CoRu3 (C2/m)
functional: HSE06
lowest zone-center optical phonon frequency (negative if imaginary): 115.3 1/cm

hafnium disulphide (HfS2) (R-3m, #166), external pressure of 1.5 GPa
functional: rev-vdW-DF2
lowest zone-center optical phonon frequency (negative if imaginary): 146.0 1/cm

rhombohedral Ca3SiO5 (R3m)
functional: PBEsol
lowest zone-center optical phonon frequency (negative if imaginary): 71.12 1/cm
average high-frequency dielectric constant: 3.278
n_∞ (orientational average): 1.811
birefringence (n_e − n_o): 0.003
lab value: refractive index 1.718 (hatrurite, at 589 nm, along c), size of the birefringence 0.006 (hatrurite, at 589 nm, approximate value, natural mineral)

Ga3Al2Bi3Sb2 (C2), +2.4% biaxial strain in the (001) plane
functional: PBEsol
lowest zone-center optical phonon frequency (negative if imaginary): 50.06 1/cm